Crystal & System & Method & Remark & E$_B$(Ru 3d5/2) (E$_F$ = 0, calibrated to one experimental line) [eV] & XPS chemical shift of Ru 3d5/2 from the substrate component [eV] & ΔBE_initial(Ru 3d5/2) vs. substrate peak [eV] & Ru 3d5/2 final-state shift vs. the substrate line [eV] \\
\hline
Ru(0001)-p(2×2)-O (θ = 1/4, hcp sites) & surface Ru atom (bonded to O and 9 Ru, and to C and Co of the adsorbate; 1.1 Å below the adsorbate-free surface's top heavy atom; one of 2 alike) beside intact adsorbed CoCp(CO)2, adsorbed at a surface density of 0.99 × 10¹⁴ per cm² & r2SCAN ΔSCF on r2SCAN+rVV10 geometries & its lab check passed, but had no case like this & 280.16 & 0.17 & 0.19 & -0.02 \\